Calculated properties

compound  symmetry  case  functional  remark  result
zinc(II) oxide  -  defect pair of Ag incorporated on the Zn sublattice and the Zn vacancy, charge +1, spin 1, about C1 symmetry, nucleus: O with 3 Zn at 2.02 to 2.03 Å, 3.65 Å from the atom with the most spin  r2SCAN on HSE06 geometries  the ground state is unsure  quadrupole coupling eQVzz/h of ¹⁷O -5.83 MHz; net spin on the atom (in its Voronoi cell) 0.521 electrons
α-aluminium oxide  R-3c, #167  defect pair of Y incorporated on the Al sublattice and the O vacancy, charge +1, spin 1/2, about C1 symmetry, nucleus: O with 4 Al at 1.87 to 1.96 Å, 3.29 Å from the atom with the most spin  r2SCAN on HSE06 geometries  -  quadrupole coupling eQVzz/h of ¹⁷O 2.14 MHz; net spin on the atom (in its Voronoi cell) 0.052 electrons
monoclinic HfO2  P21/c  Tc on Hf's site, charge +2, spin 1/2, about C1 symmetry, nucleus: O with 1 Tc at 1.98 Å and 2 Hf at 2.10 to 2.12 Å, 1.98 Å from the atom with the most spin  r2SCAN on HSE06 geometries  -  quadrupole coupling eQVzz/h of ¹⁷O -4.96 MHz; net spin on the atom (in its Voronoi cell) 0.014 electrons
β-gallia  C2/m, #12  defect pair of C incorporated on the O sublattice and the O vacancy, charge -1, spin 1/2, on the O site with 3 Ga at a mean 1.91 Å and the O site with 4 Ga at a mean 2.01 Å, about Cs symmetry, nucleus: O with 3 Ga at 1.83 to 1.95 Å, 3.53 Å from the atom with the most spin, mean of 2 alike  r2SCAN on HSE06 geometries  this charge is never the stable one  quadrupole coupling eQVzz/h of ¹⁷O 5.81 MHz; net spin on the atom (in its Voronoi cell) 0.012 electrons
HfSiO4  I41/amd  Al on Si's site next to P on Si's site, charge -1, spin 1/2, about C1 symmetry, nucleus: O with 1 P at 1.69 Å and 2 Hf at 2.11 to 2.17 Å, 1.69 Å from the atom with the most spin  r2SCAN on HSE06 geometries  this charge is never the stable one  quadrupole coupling eQVzz/h of ¹⁷O -4.00 MHz; net spin on the atom (in its Voronoi cell) 0.168 electrons
quartz (silicon dioxide)  P3₂21, #154  defect pair of F incorporated on the O sublattice and Hf incorporated on the Si sublattice, charge 0, spin 1/2, about C1 symmetry, nucleus: O with 1 Si at 1.60 Å and 1 Hf at 1.92 Å, 3.55 Å from the atom with the most spin  r2SCAN on HSE06 geometries  this charge is never the stable one  quadrupole coupling eQVzz/h of ¹⁷O -2.90 MHz; net spin on the atom (in its Voronoi cell) 0.026 electrons
monoclinic zirconium oxide  -  Y incorporated on the Zr sublattice, charge 0, spin 1/2, about C1 symmetry, nucleus: O with 3 Zr at 2.06 to 2.18 Å, 2.68 Å from the atom with the most spin  DD-PBE0 on HSE06 geometries  a lower, rearranged state exists; the sign means little, as η is near 1  quadrupole coupling eQVzz/h of ¹⁷O 0.98 MHz
zircon-type ZrSiO₄  -  Y incorporated on the Zr sublattice, charge 0, spin 1/2, about C1 symmetry, nucleus: O with 1 Si at 1.66 Å and 2 Zr at 2.22 to 2.29 Å, 2.32 Å from the atom with the most spin  PBEsol on HSE06 geometries  the defect's images may have set the spin's place; the sign means little, as η is near 1  quadrupole coupling eQVzz/h of ¹⁷O 3.23 MHz
bixbyite yttrium(III) oxide  -  Ti incorporated on the Y sublattice, charge +2, spin 1/2, on the Y site with 6 O at a mean 2.28 Å, about C1 symmetry, nucleus: O with 3 Y at 2.25 to 2.36 Å, with the most spin  r2SCAN on HSE06 geometries  -  quadrupole coupling eQVzz/h of ¹⁷O -13.0 MHz; net spin on the atom (in its Voronoi cell) 0.722 electrons
magnesia  -  defect pair of Li incorporated on the Mg sublattice and the Mg vacancy, charge 0, spin 1/2, about C2v symmetry, nucleus: O with 1 O at 1.33 Å, 1 Li at 2.07 Å and 2 Mg at 2.32 Å, with the most spin, mean of 2 alike  r2SCAN on HSE06 geometries  the sign means little, as η is near 1  quadrupole coupling eQVzz/h of ¹⁷O 15.0 MHz
HZO  Pc, #7  defect pair of La incorporated on the Zr sublattice and Ti incorporated on the Hf sublattice, polar orthorhombic phase, Hf and Zr in alternate (001) planes, charge 0, spin 1/2, about C1 symmetry, nucleus: O with 2 Zr at 2.05 to 2.18 Å and 1 Hf at 2.11 Å, 2.62 Å from the atom with the most spin  HSE06 hybrid DFT  a lower, rearranged state exists; the sign means little, as η is near 1  quadrupole coupling eQVzz/h of ¹⁷O 1.13 MHz; field-gradient asymmetry η 0.92
α-quartz germanium oxide  P3₁21, #152  defect pair of Hf incorporated on the Ge sublattice and Hf incorporated on the Ge sublattice, charge +1, spin 1/2, about C1 symmetry, nucleus: O with 2 Hf at 2.09 to 2.13 Å, with the most spin  r2SCAN on HSE06 geometries  a lower, rearranged state exists  quadrupole coupling eQVzz/h of ¹⁷O -13.4 MHz; net spin on the atom (in its Voronoi cell) 0.794 electrons
rutile (titania)  -  Pt incorporated on the Ti sublattice, charge +2, spin 1, about C1 symmetry, nucleus: O with 3 Ti at 1.91 to 2.00 Å, 2.77 Å from the atom with the most spin, mean of 2 alike  DD-PBE0 on HSE06 geometries  the sign means little, as η is near 1  quadrupole coupling eQVzz/h of ¹⁷O 1.22 MHz
cassiterite (stannic oxide)  -  defect pair of N incorporated on the O sublattice and Zn incorporated on the Sn sublattice, charge 0, spin 1/2, about C1 symmetry, nucleus: O with 1 N at 1.34 Å, 1 Zn at 2.15 Å and 1 Sn at 2.27 Å, part of the defect, 1.34 Å from the atom with the most spin  r2SCAN on HSE06 geometries  the sign means little, as η is near 1  quadrupole coupling eQVzz/h of ¹⁷O -11.9 MHz